Calculated properties

Calculations on a neutral Ga-on-In antisite (site 2 of 2) in monoclinic Sc₃In₃Ga₂N₈ (C2/m, No. 12) (supercell size: 48 atoms, reference: pure elements) with HSE06 hybrid DFT (remark: doubtful: it includes the strain energy of another functional's geometry) yield a defect formation enthalpy ΔH_f of -0.58 eV.
With r2SCAN meta-GGA, we obtain for the neutral Se self-interstitial in hexagonal Y₃CuSiSe₇ (P6₃, No. 173) (supercell size: 24 atoms, reference: pure elements) a defect formation enthalpy ΔH_f of 2.11 eV.
Calculations on a neutral S monovacancy (site 3 of 5) in monoclinic Sn₂Pt₂S₇Te (Cm, No. 8) (supercell size: 24 atoms, reference: pure elements) with PET-OMat-S+D3(BJ) (machine-learned potential) yield a defect formation enthalpy ΔH_f of 1.84 eV.
With optB88-vdW, we obtain for a neutral Se monovacancy (site 7 of 9) in trigonal ordered PtS₀.₂Se₁.₈ (P3m1, No. 156) (supercell size: 45 atoms, reference: pure elements) (remark: doubtful: it includes the strain energy of another functional's geometry) a defect formation enthalpy ΔH_f of 1.67 eV.
With HSE06 hybrid DFT, we obtain for a neutral O monovacancy (site 1 of 4) in monoclinic UCu₂P₂O₁₀ (C2/m, No. 12) (supercell size: 30 atoms, reference: pure elements) (remark: doubtful: it includes the strain energy of another functional's geometry) a defect formation enthalpy ΔH_f of 4.88 eV.
Calculations on a neutral Sb-on-Ti antisite in tetragonal Sc₂Ti₂BiSb (I4mm, No. 107) (supercell size: 30 atoms, reference: pure elements) with DFT (PBEsol) yield a defect formation enthalpy ΔH_f of 0.57 eV.
Calculations on a neutral Zn monovacancy (site 1 of 5) in rhombohedral Mg₂Zn₅S₇ (R3m, No. 160) (supercell size: 42 atoms, reference: pure elements) with r2SCAN meta-GGA yield a defect formation enthalpy ΔH_f of 4.86 eV.
With HSE06 hybrid DFT, we obtain for a neutral Al-on-P antisite (site 2 of 3) in orthorhombic Al₇P₆As (Imm2, No. 44) (supercell size: 28 atoms, reference: pure elements) (remark: doubtful: it includes the strain energy of another functional's geometry) a defect formation enthalpy ΔH_f of 4.73 eV.
Calculations on a neutral W monovacancy (site 2 of 2) in trigonal Ta₂W₂S₃Se₅ (P3m1, No. 156) (supercell size: 48 atoms, reference: pure elements) with r²SCAN+SOC (remark: doubtful: it includes the strain energy of another functional's geometry) yield a defect formation enthalpy ΔH_f of 5.08 eV.
Calculations on a neutral Sb monovacancy (site 2 of 3) in tetragonal Sr₂CaPd₃Sb₄ (P4̄m2, No. 115) (supercell size: 30 atoms, reference: pure elements) with r²SCAN+SOC (remark: doubtful: it includes the strain energy of another functional's geometry) yield a defect formation enthalpy ΔH_f of 0.87 eV.
With optB88-vdW, we obtain for a neutral Sr monovacancy in tetragonal SrZnBi₂ (I4/mmm, No. 139) (supercell size: 32 atoms, reference: pure elements) (remark: doubtful: it includes the strain energy of another functional's geometry) a defect formation enthalpy ΔH_f of 2.68 eV.
With HSE06 hybrid DFT, we obtain for a neutral P monovacancy in monoclinic NaInP (C2/m, No. 12) (supercell size: 36 atoms, reference: pure elements) (remark: doubtful: it includes the strain energy of another functional's geometry) a defect formation enthalpy ΔH_f of 1.87 eV.
With DFT (PBEsol), we obtain for a neutral Nb monovacancy (site 4 of 5) in tetragonal Nb₁₄WZn (P4/mmm, No. 123) (supercell size: 32 atoms, reference: pure elements) a defect formation enthalpy ΔH_f of 3.31 eV.
With HSE06 hybrid DFT, we obtain for a neutral As-on-Sb antisite (site 2 of 2) in triclinic Ga₇As₅Sb₂ (P1, No. 1) (supercell size: 28 atoms, reference: pure elements) a defect formation enthalpy ΔH_f of -0.51 eV.
With rSCAN, we obtain for a neutral Hf monovacancy (next to 6 C) in cubic Hf₄BC₃ (Pm3̄m, No. 221) (supercell size: 32 atoms, reference: pure elements) (remark: doubtful: it includes the strain energy of another functional's geometry) a defect formation enthalpy ΔH_f of 10.22 eV.
Calculations on neutral H at an interstitial site in orthorhombic Cd₃S₂Se (Immm, No. 71) (supercell size: 30 atoms, reference: pure elements) with DFT (PBEsol) yield a defect formation enthalpy ΔH_f of 0.50 eV.
With MS-PBEl, we obtain for a neutral Ti monovacancy (next to 3 O) in tetragonal Ti₈CO₄ (P4̄m2, No. 115) (supercell size: 26 atoms, reference: pure elements) (remark: doubtful: it includes the strain energy of another functional's geometry) a defect formation enthalpy ΔH_f of 1.48 eV.
With r2SCAN meta-GGA, we obtain for a neutral Se monovacancy (site 2 of 4) in monoclinic ordered GeS₀.₅Se₀.₅ (Cm, No. 8) (supercell size: 48 atoms, reference: pure elements) (remark: doubtful: it relaxed to a cell whose proportions differ from the given one's by over 8%) a defect formation enthalpy ΔH_f of 2.56 eV.
With rMS-RPBEl, we obtain for a neutral Sb monovacancy (site 1 of 3) in tetragonal Sr₂MgIr₃Sb₄ (P4̄m2, No. 115) (supercell size: 30 atoms, reference: pure elements) (remark: doubtful: it includes the strain energy of another functional's geometry) a defect formation enthalpy ΔH_f of 2.75 eV.
With rVV10, we obtain for a neutral W vacancy (site 1 of 2) in W2TiMoTe8 (Pmm2) (24-atom cell, from the pure elements) a defect formation enthalpy ΔH_f of 1.96 eV.
With AM05, we obtain for a neutral La monovacancy in antiperovskite La₃InO (Pm3̄m, No. 221) (supercell size: 40 atoms, reference: pure elements) (remark: doubtful: it includes the strain energy of another functional's geometry) a defect formation enthalpy ΔH_f of 1.89 eV.
Calculations on the neutral Pt self-interstitial in trigonal RaPtBiO₆ (P312, No. 149) (supercell size: 27 atoms, reference: pure elements) with HSE06 hybrid DFT (remark: doubtful: it includes the strain energy of another functional's geometry) yield a defect formation enthalpy ΔH_f of 1.70 eV.
With r2SCAN meta-GGA, we obtain for a neutral Ni vacancy in MgRuNiGa (F-43m) (32-atom cell, from the pure elements) (remark: doubtful) a defect formation enthalpy ΔH_f of 1.17 eV.
With r²SCAN+D3(BJ)+SOC, we obtain for a neutral Sb-on-In antisite (next to 3 P and 1 Sb) in In2Ga4P3Sb3 (P3m1) (48-atom cell, from the pure elements) a defect formation enthalpy ΔH_f of 2.32 eV.